First-principles data

At the strained cells' levels (r2SCAN, without spin-orbit coupling) level, YHSe (P6̄m2) shows a hole deformation potential of 1.4 eV.